Within RPBE, diffusion of the Cu vacancy along the (211) twin boundary in θ-CuAl2 (remark: not checked against measurements) is found to have a ΔE$_{seg}$ (reference: same defect in bulk CuAl$_{2}$, negative = segregation favored) of -0.30 eV.

Within GGA-PBEsol, diffusion of the Cu vacancy along the metastable form of the coincidence interface of Al-terminated θ-CuAl2(001) with Ta-terminated WC-type TaN(0001) (3:15 coincidence cell, rotation angle 15°, TaN strained by 0.1% and -3.7%) (remark: the same calculation in r2SCAN missed its lab check; an idealized interface; the clean interface may be only metastable) is found to have a ΔE$_{seg}$ (reference: same defect in bulk CuAl$_{2}$, negative = segregation favored) of -0.91 eV.

diffusion of the Al vacancy along the coincidence interface of Al-terminated θ-CuAl2(001) with O-terminated α-quartz SiO2(0001) (3:5 coincidence cell, rotation angle 15°, SiO$_{2}$ strained by 3.5% and -0.4%) was studied in RPBE (remark: the same calculation in r2SCAN missed its lab check; an idealized interface; may depend on the cell's width), where its ΔE$_{seg}$ (reference: same defect in bulk CuAl$_{2}$, negative = segregation favored) equals -1.46 eV.